Crystal  Case  Functional  Remark  min. d(Ru–O), adsorbate Ru to surface O [Å]  Shortest H-bond distance r(H···O), surface-donated [Å]  Largest Δd(Ru-O) on adsorption [Å]
RuO4 on am-InGaZnO4 with a surface OH concentration of 6.9×10¹⁴ cm⁻²  adsorbed as the whole molecule, 0.86 per square nanometre  r2SCAN+rVV10  one small patch, and a learned potential made the glass; the surface is metastable, as it has a lower form  2.38  1.82  0.024